DFT results

[r2SCAN shifted to the HSE06 gap] Na3HoSc2Se6 in C2/m (remark: 4f levels left out): calculated excess of the optical onset over the energy gap = 0.75 eV, photon energy at which the direct absorption coefficient reaches 10 μm⁻¹ = 3.21 eV, α at 589 nm (direct transitions only) = 0.00 per μm, ideal solar cell efficiency η (thickness L = 0.5 μm, direct absorption) = 2.6 %
[r2SCAN+rVV10] C₁₁H₈N₂ in Fdd2: electron effective mass = 8.10 m_0
[r2SCAN meta-GGA] La5Ni2Pd5 in C2/m: average Bader volume of La = 22.4 Å^3, average Bader volume of Ni = 17.6 Å^3, average Bader volume of Pd = 25.7 Å^3
[r2SCAN meta-GGA] Tb₂Mn₃Si₅ in P4/mnc: minimum manganese–silicon bond distance d_min = 2.39 Å, minimum terbium–silicon bond distance d_min = 2.80 Å
[r2SCAN shifted to the HSE06 gap] BiCuO(AsO4) in P-1: n(589 nm) at 15° from c = 1.94, refractive index n at 51° from [010] (λ = 589 nm) = 2.00, n(589 nm) at 23° from the a axis = 2.03
[r2SCAN+rVV10] Rb₃Ce₂CrS₆ in C2/m: calculated band gap = 0.15 eV
[r2SCAN meta-GGA] Sr₃PtAl₃Ge₂ in P6̄2m: mean interband ε″ (800–2500 nm) = 19
[r2SCAN meta-GGA] CoNi₂Ga₄ in I4/mmm: 450 nm reflectance = 45 %, 550 nm reflectance = 49 %, 633 nm reflectance = 47 %, 650 nm reflectance = 47 %
[r2SCAN meta-GGA] Pd₂CuSn in P4/mmm: Pd 4d PDOS at EF (states/eV/Pd atom) = 0.25, Cu 3d PDOS at EF (states/eV/Cu atom) = 0.13, Sn 5s PDOS at EF (states/eV/Sn atom) = 0.051, Sn 5p PDOS at EF (states/eV/Sn atom) = 0.54
[r2SCAN meta-GGA] SmNi₄Si in Cmmm: real part of the dielectric constant at a wavelength of 633 nm = -8.1, imaginary permittivity ε″ at 633 nm = 17
[r2SCAN meta-GGA] TaCrP in P4/nmm: N(EF) including spin-orbit coupling = 0.39 per eV per atom, E_coh (SOC) = 5.42 eV per atom
[r2SCAN meta-GGA] NiRh3In4 in I4/mmm: CIELAB lightness L* = 73, a* = 2, CIELAB b* = 5, C* (CIELAB color) = 5